crystal, case, theory, remark, result
Pd(111) with its terrace covered by 3.8 Cl per nm², "etch step *PdCl + *Cl → PdCl2(g) (the Pd is an adatom, and takes Cl from the terrace), 1.05 nm² cell", RPBE//r2SCAN+rVV10, not checked against measurements; its electronic state is in doubt, "ΔEr for forming the adsorbed products, before they desorb -0.41 eV; ΔEr to the lowest-energy adsorbed product found -0.57 eV"
surface reaction H2O2(ads) → 2 OH(ads) on Ir(111) with 1.9 preadsorbed Cp ligands per nm², 1.61 nm² cell, optB88-vdW//rev-vdW-DF2, not checked against measurements; the layer has a lower arrangement that the search missed, ΔE of reaction with adsorbates at infinite separation -2.59 eV
hydroxylated α-Al2O3(0001) with 15.3 bridging OH per nm², "reaction O-H* + Mg(EtCp)2 → O-Mg(EtCp)* + EtCpH (first ligand exchange), 1.37 nm² cell", HSE06-D3(BJ)//r2SCAN+rVV10, not checked against measurements, energy of the separated products relative to the separated reactants -1.52 eV; E(separated products) − E(separated reactants) at the best site found -1.64 eV; ΔE_rxn from separated reactants to products still adsorbed on the surface -2.23 eV; ΔE_des (gaseous product) 0.71 eV
reaction Ru(chd)(CO)3* → Ru(cyclo[CH2CHCHCHCHCH])(CO)3* + H* on Al/Ru-terminated RuAl(110), "chd: 1,3-cyclohexadiene", r2SCAN+rVV10//rev-vdW-DF2, this method puts whole depositions too far uphill; a ligand is bound by another atom than usual; the slab's lower magnetic state isn't used, ΔE of reaction with adsorbates at infinite separation -0.52 eV
organosilicate glass (SiCOH) with CH3/Si = 1 (Si22C22O33H66 model), "reaction Si-O + CH3OH → Si-OCH3 + H-O of one molecule with one Si-O bond, mean over 3 typical bonds", r2SCAN+rVV10, this method missed its lab check on reaction energies; the glass is a bond-switching model, "energy of reaction from the separated gas molecule and glass, negative when energetically favored 0.13 eV"
the reaction SiHSiH* → 2 SiH* on Rh(100), -, RPBE//rev-vdW-DF2, not checked against measurements; an adsorbate has partly split, ΔE of reaction with adsorbates at infinite separation -0.03 eV
amorphous Hf2Si2O5N2, "reaction Si-N + H2 → Si-H + H-N of one molecule with one Si-N bond, at one 1.78 Å bond picked for a low product, with the attacked Si bonded to 3 O and 1 N, and the leaving N to 3 Si at angles of 116° and 120° to the bond", PBE0-D3(BJ) on r2SCAN+rVV10 geometries, the same calculation in r2SCAN+rVV10 missed its lab check on reaction energies; a learned potential made the glass; the search is unsure in glasses with a metal, "energy of reaction from the separated gas molecule and glass, negative when energetically favored -1.36 eV"
unmodified (-111) face of monoclinic-phase HfO2, "ligand transfer O* + WOF4 → O-WOF3* + F*, which hands F to a top Hf atom (originally bonded to 6 O), 1.31 nm² cell", HSE06-D3(BJ)//r2SCAN+rVV10, not checked against measurements; the ligand ends on another atom, "lowest reaction energy found among the sites, separated reactants to product -3.12 eV"
the reaction SiBr2Cl* → SiBr2* + Cl* on Mo/Si-terminated tetragonal MoSi2(110), -, rev-vdW-DF2, not checked against measurements, ΔE of reaction with adsorbates at infinite separation -0.28 eV
amorphous silicon oxycarbide with 9% C and no H (modelled as Si42C10O64), "reaction Si-C + HCl → Si-Cl + H-C of one molecule with one Si-C bond, at one 1.88 Å bond picked for a low transition state, with the attacked Si bonded to 2 O and 2 C, and the leaving C to 4 Si at angles of 87°, 109° and 139° to the bond", r2SCAN+rVV10, this method missed its lab check on reaction energies; the glass is a bond-switching model, "energy of reaction from the separated gas molecule and glass, negative when energetically favored 0.80 eV"
decomposition of surface-bound CH3CH2OH to surface-bound CH2CH2OH and H on Mo(110) with 3.6 coadsorbed PF3 per nm², 1.12 nm² cell, RPBE//rev-vdW-DF2, not checked against measurements, ΔE of reaction with adsorbates at infinite separation -0.15 eV
OH-terminated α-cristobalite SiO2(101) with 4.9 OH nm⁻² as single silanols, "reaction O-GaMe2* + Me2NNH2 → O-GaMe(NHNMe2)* + CH4 (co-reactant's ligand exchange; following O-H* + GaMe3 → O-GaMe2* + CH4; the grafted Ga is bonded to one O and one OH of the surface), 1.63 nm² cell", HSE06-D3(BJ)//r2SCAN+rVV10 with a ωB97M-V cluster correction, not checked against measurements, energy of the separated products relative to the separated reactants -0.57 eV; ΔE_rxn from separated reactants to products still adsorbed on the surface -0.77 eV; ΔE_des (gaseous product) 0.21 eV
"H-covered Si0.25Ge0.75(001)-2×1, strained to the lattice of Si (−3.0%)", "reaction H* + H* → H2(g) (recombinative desorption) at neighbouring atoms of two dimers in one row (Si-H and Si-H), 2.36 nm² cell", RPBE//r2SCAN+rVV10, not checked against measurements; one random arrangement of the alloy, energy of reaction including desorption of the gaseous product 2.12 eV; reaction energy excluding product desorption 2.16 eV; ΔE_des (gaseous product) -0.04 eV
"H atom transfer from adsorbed AlH2F to the Al-terminated NiAl(100) surface, leaving AlHF*", -, rev-vdW-DF2, this method puts whole depositions too far uphill, ΔE of reaction with adsorbates at infinite separation -0.12 eV
reaction SiH2I2* → SiHI2* + H* on Si-terminated CoSi2(111) precovered with 2.7 Me-amd per nm², "1.49 nm² cell, Me-amd: N,N'-dimethylacetamidinate", r2SCAN+rVV10//rev-vdW-DF2, "not checked against measurements; the layer rearranges into a lower form than its reference; the layer rearranges into a higher form than its reference, and a lower one may exist; the layer has a lower arrangement that the search missed", ΔE of reaction with adsorbates at infinite separation -0.77 eV
"Al(CH3)2ClI* → Al(CH3)2Cl* + I* step on the (001) face of Al/Cu-terminated η2-CuAl, indexed with b < c < a", -, RPBE//rev-vdW-DF2, this method puts whole depositions too far uphill, ΔE of reaction with adsorbates at infinite separation -0.24 eV